Calculated properties

When substitutional Sn on the Se site in chalcopyrite CuAlSe2 (on 1 of 16 sublattice sites) is calculated with HLE16, the computed energy separation between the highest filled and lowest empty states is 0.072 eV. We ran optB88-vdW on InGa7AsSb7 (R3m, no. 160) and found that its computed energy separation between the highest filled and lowest empty states is 0.000 eV.